DFT results

sulfur at the Σ9 (114)[1-10] symmetric tilt grain boundary in bcc tungsten (0.85 nm² per solute atom) was studied in DFT (PBEsol) (remark: the same calculation in r2SCAN missed its lab check), where its E<sub>seg</sub>,min (from a bulk W substitutional site, negative if bound) equals -3.29 eV.